Simulation summary

At the r²SCAN level, L12 WCo3 shows a shear modulus of 160 GPa, a Young's modulus of 407 GPa, a Poisson ratio of 0.27, a density of 13.2 g/cm³, a hydrostatic bulk modulus of 294 GPa and a universal anisotropy index of 0.58.

According to r²SCAN, Al4 Co3 Cu1 (P4/mmm) has a shear modulus of 110 GPa, a Young's modulus of 269 GPa, a Poisson ratio of 0.23, a density of 6.14 g/cm³, a hydrostatic bulk modulus of 165 GPa and a universal anisotropy index of 0.63.

At the r²SCAN level, Hf2 Pt2 Sr1 (I4/mmm) shows a shear modulus of 43.2 GPa, a Young's modulus of 114 GPa, a Poisson ratio of 0.32, a density of 11.9 g/cm³, a hydrostatic bulk modulus of 104 GPa and a universal anisotropy index of 0.29.

At the r²SCAN level, Ag3PdSc3O8 (C2/m) shows a shear modulus of 30.4 GPa, a Young's modulus of 83.2 GPa, a Poisson ratio of 0.37, a density of 5.40 g/cm³, a hydrostatic bulk modulus of 91.7 GPa and a universal anisotropy index of 13.